Simulation summary

## SnGe2S6 (Fdd2)
GW (G0W0@PBEsol) results
calculated VBM–CBM gap: 3.73 eV